Computed values

H at the grain boundary of a Σ3 (112)[1-10] symmetric tilt bicrystal of fcc Rh, 1.41 solute atoms per nm² by PBEsol (remark: the same calculation in r2SCAN missed its lab check) → E_seg at the most stable site (reference: most stable site in bulk Rh, negative = bound) -0.25 eV